We ran r2SCAN on the (11-26) surface of RbTlNb2Mo2O12 (R3m) and found that its surface energy is 0.3 J m⁻².

We ran rev-vdW-DF2 on KTlF2 (P4/nmm) and found that its computed E_gap is 3.0 eV.

When GaAlO3 (R-3) is calculated with G0W0 from r2SCAN, with spin-orbit coupling where it matters, at 300 K, the G0W0 hole density-of-states effective mass is 6.14 m₀.

We ran r2SCAN on Tl2Hg3S4 (P-43m) and found that its magnetic moment per atom is 0.0 μ_B/atom.

We ran Boltzmann equation in r2SCAN, with Hg's mass set to 112.4 on HgCdTe2 (I-42d) (temperature: 300, mass of: Hg, mass: 112.4) and found that its orientation-averaged phonon thermal conductivity at 300 K from the Boltzmann transport equation using r²SCAN and a modified mass for one element is 1.27 W/m·K, its lattice thermal conductivity along the most conductive direction at 300 K (BTE, r2SCAN, atomic mass of one element changed) is 1.40 W/m·K, its r2SCAN BTE phonon thermal conductivity κph in the direction of poorest heat conduction at 300 K, with one element assigned a different mass is 1.21 W/m·K, its ratio of maximum to minimum directional lattice thermal conductivity at 300 K from the Boltzmann transport equation with r2SCAN and an altered atomic mass for one element is 1.16, its mean phonon thermal conductivity of the isotopically pure crystal at 300 K from the Boltzmann transport equation in r2SCAN, with the mass of one element altered is 1.27 W/m·K and its mean fractional linewidth ⟨Γ/ω⟩ at T = 300 K from the phonon BTE (r2SCAN, one element assigned a different mass) is 6.18 %.

When LaSi2 (P6/mmm) (spin-orbit: if heavy) is calculated with isotropic Eliashberg theory in r2SCAN, the r2SCAN-based isotropic Migdal–Eliashberg critical temperature corrected for spin-orbit interaction where applicable is 12.7 K.

We ran r2SCAN+rVV10 on TlGaO2 (C2) and found that its magnetic moment per atom is 0.0 μ_B/atom.

We ran r2SCAN+rVV10 on CuI (C2/m) and found that its density is 5.74 g cm⁻³, its energy relative to the most stable decomposition products is 11 meV per atom and its cohesive energy is 2.98 eV atom⁻¹. As measured, CuI (F-43m) has a cohesive energy of 123 kcal/mol, or 2.67 eV per atom (four-coordinate structure). As measured, CuI (zincblende, F-43m) has a density of 5.65 g/cm³.

When MoB(112) (I41/amd) is calculated with r2SCAN, the WF is 4.8 eV.

When Th3P4-type Th3As4(321) is calculated with r2SCAN, the surface energy is 1.2 J m⁻².

When Pb4Sn2TaSbO13 (C2) is calculated with r2SCANh, the computed Eg^dir is 2.65 eV, the density is 8.82 g cm⁻³ and the energy relative to the most stable decomposition products is -4 meV per atom.

We ran r2SCAN on Cu2Be7SnTe10(001) (P-421m) (remark: may be polar) and found that its surface energy is 0.5 J m⁻².

When LiAu7 (Fm-3m) is calculated with r2SCAN, the shear modulus G is 14 GPa and the elastic modulus (E) is 40 GPa.

We ran HSE06 on Mn3NbO8 (P2) and found that its computed E_gap is 2.0 eV.

We ran perturbation theory (r2SCAN+U) on Cu3AuO2 (I4132) (temperature: 600, bands: hse06, carriers: electrons, doping: 19) and found that its electronic relative permittivity εel provided to AMSET is 7.4.

We ran r2SCAN+rVV10 on HgZn2Be7Te10(051) (C2) and found that its surface energy is 0.5 J m⁻².

We ran r2SCAN on BaHg5(21-30) (P6/mmm) and found that its WF is 3.6 eV.

When the (11-20) surface of KGa5N5H (P3m1) is calculated with r2SCAN, the VBM depth below vacuum is 3.1 eV.

When AgHgZnInSeS3 (P1) is calculated with r2SCAN, the density is 5.67 g cm⁻³, the energy relative to the most stable decomposition products is 41 meV per atom and the cohesive energy is 2.88 eV atom⁻¹.

We ran DD-r2SCANH with spin-orbit coupling on CaSbS2F (Pca21) and found that its DD-r2SCANH minimum direct gap minus fundamental gap is 0.03 eV.

When PbHgTi2O6 (P42/nmc) is calculated with r2SCAN+rVV10, the density is 8.53 g cm⁻³, the energy relative to the most stable decomposition products is 45 meV per atom and the cohesive energy is 5.44 eV atom⁻¹.

We ran r2SCAN on In2TiSe5(001) (C2/m) and found that its surface energy is 0.1 J m⁻².

We ran HSE06 on LaAlN2 (P3121) and found that its static dielectric constant is 19.

We ran r2SCAN on InAl3O6 (Pna21) and found that its electron density-of-states effective mass is 0.37 m₀, its m*_DOS,h is 12.90 m₀, its minimum CB to CB+1 separation ΔE_min around the CBM is 1.70 eV, its smallest principal value of the conduction-band effective mass tensor is 0.37 m₀, its maximum directional electron effective mass is 0.39 m₀ and its splitting between the spin-up and spin-down conduction band minima is 0.00 eV.